Calculated properties

Calculations on the gas-phase reaction WCl(NH2)5 → WCl(NH2)4 + NH2 with a collision-limit estimate on PBE0-D3(BJ) (remark: not checked against measurements) yield a log10 of the upper limit to the high-pressure-limit rate constant (s⁻¹) at 200 °C of -1.7, a log10 of the upper limit to the high-pressure-limit rate constant (s⁻¹) at 300 °C of 2.0 and a log10 of the upper limit to the high-pressure-limit rate constant (s⁻¹) at 400 °C of 4.6.
Calculations on the gas-phase reaction CH2F2 → CHF2 + H with a collision-limit estimate on ωB97M(2)//PBE0-D3(BJ) (remark: not checked against measurements) yield a log10 of the upper limit to the high-pressure-limit rate constant (s⁻¹) at 200 °C of -29.6, a log10 of the upper limit to the high-pressure-limit rate constant (s⁻¹) at 300 °C of -21.4 and a log10 of the upper limit to the high-pressure-limit rate constant (s⁻¹) at 400 °C of -15.7.
With a collision-limit estimate on PBE0-D3(BJ), we obtain for the gas-phase reaction SeMe2 → SeMe + Me (remark: not checked against measurements) a log10 of the upper limit to the high-pressure-limit rate constant (s⁻¹) at 200 °C of -10.6, a log10 of the upper limit to the high-pressure-limit rate constant (s⁻¹) at 300 °C of -5.6 and a log10 of the upper limit to the high-pressure-limit rate constant (s⁻¹) at 400 °C of -2.1.
With a collision-limit estimate on ωB97M(2)//PBE0-D3(BJ), we obtain for the gas-phase reaction MoCl2(OiPr)3 → MoCl2(OiPr)2 + OiPr (remark: not checked against measurements) a log10 of the upper limit to the high-pressure-limit rate constant (s⁻¹) at 200 °C of -11.8, a log10 of the upper limit to the high-pressure-limit rate constant (s⁻¹) at 300 °C of -6.2 and a log10 of the upper limit to the high-pressure-limit rate constant (s⁻¹) at 400 °C of -2.3.
With a collision-limit estimate on ωB97M(2)//PBE0-D3(BJ), we obtain for the gas-phase reaction [La(SiH3)3]2 → 2 La(SiH3)3 (remark: not checked against measurements; a species has a lower, rearranged form) a log10 of the upper limit to the high-pressure-limit rate constant (s⁻¹) at 200 °C of -14.2, a log10 of the upper limit to the high-pressure-limit rate constant (s⁻¹) at 300 °C of -7.5 and a log10 of the upper limit to the high-pressure-limit rate constant (s⁻¹) at 400 °C of -2.8.
Calculations on the gas-phase reaction Mo(CO)5 → Mo(CO)4 + CO with a collision-limit estimate on ωB97M-V//PBE0-D3(BJ) (remark: not checked against measurements) yield a log10 of the upper limit to the high-pressure-limit rate constant (s⁻¹) at 200 °C of 2.0, a log10 of the upper limit to the high-pressure-limit rate constant (s⁻¹) at 300 °C of 4.8 and a log10 of the upper limit to the high-pressure-limit rate constant (s⁻¹) at 400 °C of 6.8.
With a collision-limit estimate on r2SCAN-D4//PBE0-D3(BJ), we obtain for the gas-phase reaction Pt(C2H4)(CO)3 → Pt(CO)3 + C2H4 (remark: not checked against measurements; at the collision or kT/h limit) a log10 of the upper limit to the high-pressure-limit rate constant (s⁻¹) at 200 °C of 13.0.
Calculations on the gas-phase reaction CoI3 → CoI2 + I with a collision-limit estimate on r2SCAN-D4//PBE0-D3(BJ) (remark: not checked against measurements; a ground state's spin is unsure; spin-orbit coupling is treated only roughly; the program warned about an electronic state) yield a log10 of the upper limit to the high-pressure-limit rate constant (s⁻¹) at 200 °C of 4.2, a log10 of the upper limit to the high-pressure-limit rate constant (s⁻¹) at 300 °C of 6.1 and a log10 of the upper limit to the high-pressure-limit rate constant (s⁻¹) at 400 °C of 7.5.
With a collision-limit estimate on PBE0-D3(BJ), we obtain for the gas-phase reaction SnMe3(vinyl) → SnMe3 + vinyl (remark: not checked against measurements) a log10 of the upper limit to the high-pressure-limit rate constant (s⁻¹) at 200 °C of -15.6, a log10 of the upper limit to the high-pressure-limit rate constant (s⁻¹) at 300 °C of -9.6 and a log10 of the upper limit to the high-pressure-limit rate constant (s⁻¹) at 400 °C of -5.4.
Calculations on the gas-phase reaction In(NH2)(NMe2)2 → In(NH2)(NMe2) + NMe2 with a collision-limit estimate on r2SCAN-D4//PBE0-D3(BJ) (remark: not checked against measurements) yield a log10 of the upper limit to the high-pressure-limit rate constant (s⁻¹) at 200 °C of -2.1, a log10 of the upper limit to the high-pressure-limit rate constant (s⁻¹) at 300 °C of 1.7 and a log10 of the upper limit to the high-pressure-limit rate constant (s⁻¹) at 400 °C of 4.3.
With a collision-limit estimate on ωB97M-V//PBE0-D3(BJ), we obtain for the gas-phase reaction TaCl4(NC4H8) → TaCl4 + NC4H8 (NC4H8: pyrrolidino) (remark: not checked against measurements) a log10 of the upper limit to the high-pressure-limit rate constant (s⁻¹) at 200 °C of -13.5, a log10 of the upper limit to the high-pressure-limit rate constant (s⁻¹) at 300 °C of -7.7 and a log10 of the upper limit to the high-pressure-limit rate constant (s⁻¹) at 400 °C of -3.6.
With a collision-limit estimate on CCSD(T)//PBE0-D3(BJ), we obtain for the gas-phase reaction BCl3(thf) → BCl3 + THF (thf: tetrahydrofuran) (remark: not checked against measurements) a log10 of the upper limit to the high-pressure-limit rate constant (s⁻¹) at 200 °C of 10.3, a log10 of the upper limit to the high-pressure-limit rate constant (s⁻¹) at 300 °C of 11.7 and a log10 of the upper limit to the high-pressure-limit rate constant (s⁻¹) at 400 °C of 12.7.
Calculations on the gas-phase reaction SeMe(iBu) → SeMe + iBu with a collision-limit estimate on PBE0-D3(BJ) (remark: not checked against measurements) yield a log10 of the upper limit to the high-pressure-limit rate constant (s⁻¹) at 200 °C of -8.9, a log10 of the upper limit to the high-pressure-limit rate constant (s⁻¹) at 300 °C of -4.0 and a log10 of the upper limit to the high-pressure-limit rate constant (s⁻¹) at 400 °C of -0.6.
With a collision-limit estimate on ωB97M-V//PBE0-D3(BJ), we obtain for the gas-phase reaction TiCp(NMe2)3 → TiCp(NMe2)2 + NMe2 (remark: not checked against measurements; unsure, as CCSD(T) disagrees) a log10 of the upper limit to the high-pressure-limit rate constant (s⁻¹) at 200 °C of -7.7, a log10 of the upper limit to the high-pressure-limit rate constant (s⁻¹) at 300 °C of -2.9 and a log10 of the upper limit to the high-pressure-limit rate constant (s⁻¹) at 400 °C of 0.5.
With a collision-limit estimate on ωB97M(2)//PBE0-D3(BJ), we obtain for the gas-phase reaction TiCl3(OEt) → TiCl2(OEt) + Cl (remark: not checked against measurements) a log10 of the upper limit to the high-pressure-limit rate constant (s⁻¹) at 200 °C of -26.0, a log10 of the upper limit to the high-pressure-limit rate constant (s⁻¹) at 300 °C of -18.4 and a log10 of the upper limit to the high-pressure-limit rate constant (s⁻¹) at 400 °C of -13.1.
With a collision-limit estimate on r2SCAN-D4//PBE0-D3(BJ), we obtain for the gas-phase reaction Co(CO)3(NO) → Co(CO)3 + NO (remark: not checked against measurements; the functionals disagree widely; the program warned about an electronic state) a log10 of the upper limit to the high-pressure-limit rate constant (s⁻¹) at 200 °C of -10.3, a log10 of the upper limit to the high-pressure-limit rate constant (s⁻¹) at 300 °C of -5.2 and a log10 of the upper limit to the high-pressure-limit rate constant (s⁻¹) at 400 °C of -1.6.
With a collision-limit estimate on ωB97M(2)//PBE0-D3(BJ), we obtain for the gas-phase reaction Y(SMe)3 → Y(SMe)2 + SMe (remark: not checked against measurements) a log10 of the upper limit to the high-pressure-limit rate constant (s⁻¹) at 200 °C of -21.3, a log10 of the upper limit to the high-pressure-limit rate constant (s⁻¹) at 300 °C of -14.2 and a log10 of the upper limit to the high-pressure-limit rate constant (s⁻¹) at 400 °C of -9.2.
With a collision-limit estimate on r2SCAN-D4//PBE0-D3(BJ), we obtain for the gas-phase reaction Mo(CO)5(CNMe) → Mo(CO)5 + CNMe (CNMe: methyl isocyanide) (remark: not checked against measurements) a log10 of the upper limit to the high-pressure-limit rate constant (s⁻¹) at 200 °C of -2.2, a log10 of the upper limit to the high-pressure-limit rate constant (s⁻¹) at 300 °C of 1.4 and a log10 of the upper limit to the high-pressure-limit rate constant (s⁻¹) at 400 °C of 4.0.
Calculations on the gas-phase reaction TiCl(OiPr)3 → TiCl(OiPr)2 + OiPr with a collision-limit estimate on PBE0-D3(BJ) (remark: not checked against measurements) yield a log10 of the upper limit to the high-pressure-limit rate constant (s⁻¹) at 200 °C of -22.6, a log10 of the upper limit to the high-pressure-limit rate constant (s⁻¹) at 300 °C of -15.1 and a log10 of the upper limit to the high-pressure-limit rate constant (s⁻¹) at 400 °C of -9.8.
With a collision-limit estimate on CCSD(T)//PBE0-D3(BJ), we obtain for the gas-phase reaction Cu(nacnac)(SMe2) → Cu(nacnac) + Me2S (nacnac: N,N'-dimethyl-2,4-pentanediiminato) (remark: not checked against measurements) a log10 of the upper limit to the high-pressure-limit rate constant (s⁻¹) at 200 °C of 8.0, a log10 of the upper limit to the high-pressure-limit rate constant (s⁻¹) at 300 °C of 9.8 and a log10 of the upper limit to the high-pressure-limit rate constant (s⁻¹) at 400 °C of 11.0.
With a collision-limit estimate on ωB97M(2)//PBE0-D3(BJ), we obtain for the gas-phase reaction Rh(CO)3 → Rh(CO)2 + CO (remark: not checked against measurements) a log10 of the upper limit to the high-pressure-limit rate constant (s⁻¹) at 200 °C of 2.1, a log10 of the upper limit to the high-pressure-limit rate constant (s⁻¹) at 300 °C of 4.8 and a log10 of the upper limit to the high-pressure-limit rate constant (s⁻¹) at 400 °C of 6.7.
With a collision-limit estimate on CCSD(T)//PBE0-D3(BJ), we obtain for the gas-phase reaction AsCl2(hmds) → AsCl2 + hmds (hmds: bis(trimethylsilyl)amido) (remark: not checked against measurements) a log10 of the upper limit to the high-pressure-limit rate constant (s⁻¹) at 200 °C of -13.9, a log10 of the upper limit to the high-pressure-limit rate constant (s⁻¹) at 300 °C of -7.8 and a log10 of the upper limit to the high-pressure-limit rate constant (s⁻¹) at 400 °C of -3.6.
Calculations on the gas-phase reaction BCpCl2 → BCl2 + Cp with a collision-limit estimate on ωB97M(2)//PBE0-D3(BJ) (remark: not checked against measurements) yield a log10 of the upper limit to the high-pressure-limit rate constant (s⁻¹) at 200 °C of -21.0, a log10 of the upper limit to the high-pressure-limit rate constant (s⁻¹) at 300 °C of -13.9 and a log10 of the upper limit to the high-pressure-limit rate constant (s⁻¹) at 400 °C of -9.0.
With a collision-limit estimate on PBE0-D3(BJ), we obtain for the gas-phase reaction IrF5 → IrF4 + F (remark: not checked against measurements) a log10 of the upper limit to the high-pressure-limit rate constant (s⁻¹) at 200 °C of -3.0, a log10 of the upper limit to the high-pressure-limit rate constant (s⁻¹) at 300 °C of 0.3 and a log10 of the upper limit to the high-pressure-limit rate constant (s⁻¹) at 400 °C of 2.7.
Calculations on the gas-phase reaction [BH2(NH2)]2 → 2 BH2(NH2) with a collision-limit estimate on CCSD(T)//PBE0-D3(BJ) (remark: not checked against measurements) yield a log10 of the upper limit to the high-pressure-limit rate constant (s⁻¹) at 200 °C of 12.0.
With a collision-limit estimate on PBE0-D3(BJ), we obtain for the gas-phase reaction FeCpMe(CO)2 → FeMe(CO)2 + Cp (remark: not checked against measurements; a ground state's spin is unsure) a log10 of the upper limit to the high-pressure-limit rate constant (s⁻¹) at 200 °C of -13.5, a log10 of the upper limit to the high-pressure-limit rate constant (s⁻¹) at 300 °C of -7.1 and a log10 of the upper limit to the high-pressure-limit rate constant (s⁻¹) at 400 °C of -2.7.
Calculations on the gas-phase reaction InMe2Cl → InMe2 + Cl with a collision-limit estimate on ωB97M(2)//PBE0-D3(BJ) (remark: not checked against measurements) yield a log10 of the upper limit to the high-pressure-limit rate constant (s⁻¹) at 200 °C of -29.7, a log10 of the upper limit to the high-pressure-limit rate constant (s⁻¹) at 300 °C of -21.5 and a log10 of the upper limit to the high-pressure-limit rate constant (s⁻¹) at 400 °C of -15.8.
Calculations on the gas-phase reaction TiCl3(NH2) → TiCl2(NH2) + Cl with a collision-limit estimate on ωB97M(2)//PBE0-D3(BJ) (remark: not checked against measurements) yield a log10 of the upper limit to the high-pressure-limit rate constant (s⁻¹) at 200 °C of -26.5, a log10 of the upper limit to the high-pressure-limit rate constant (s⁻¹) at 300 °C of -19.0 and a log10 of the upper limit to the high-pressure-limit rate constant (s⁻¹) at 400 °C of -13.7.
With a collision-limit estimate on CCSD(T)//PBE0-D3(BJ), we obtain for the gas-phase reaction CHF3 → CHF2 + F (remark: not checked against measurements) a log10 of the upper limit to the high-pressure-limit rate constant (s⁻¹) at 200 °C of -40.1, a log10 of the upper limit to the high-pressure-limit rate constant (s⁻¹) at 300 °C of -29.9 and a log10 of the upper limit to the high-pressure-limit rate constant (s⁻¹) at 400 °C of -22.8.
Calculations on the gas-phase reaction ZrCl4(py) → ZrCl4 + pyridine (py: pyridine) with a collision-limit estimate on ωB97M(2)//PBE0-D3(BJ) (remark: not checked against measurements) yield a log10 of the upper limit to the high-pressure-limit rate constant (s⁻¹) at 200 °C of 7.0, a log10 of the upper limit to the high-pressure-limit rate constant (s⁻¹) at 300 °C of 8.9 and a log10 of the upper limit to the high-pressure-limit rate constant (s⁻¹) at 400 °C of 10.2.
With a collision-limit estimate on ωB97M-V//PBE0-D3(BJ), we obtain for the gas-phase reaction Cu(iPr-fmd) → Cu + iPr-fmd (iPr-fmd: N,N'-diisopropylformamidinato) (remark: not checked against measurements) a log10 of the upper limit to the high-pressure-limit rate constant (s⁻¹) at 200 °C of -12.4, a log10 of the upper limit to the high-pressure-limit rate constant (s⁻¹) at 300 °C of -7.2 and a log10 of the upper limit to the high-pressure-limit rate constant (s⁻¹) at 400 °C of -3.5.
With a collision-limit estimate on ωB97M-V//PBE0-D3(BJ), we obtain for the gas-phase reaction [InMe2Cl]2 → 2 InMe2Cl (remark: not checked against measurements) a log10 of the upper limit to the high-pressure-limit rate constant (s⁻¹) at 200 °C of 3.3, a log10 of the upper limit to the high-pressure-limit rate constant (s⁻¹) at 300 °C of 5.9 and a log10 of the upper limit to the high-pressure-limit rate constant (s⁻¹) at 400 °C of 7.7.